{"compound": "cubic CoSi2 (cobalt disilicide)", "space_group": "Fm-3m, cubic", "system": "Al on Si's site near Si on Co's site", "method": "r2SCAN meta-GGA", "distance from the Al defect atom to the nearest Si site of the perfect lattice [Å]": 0.11}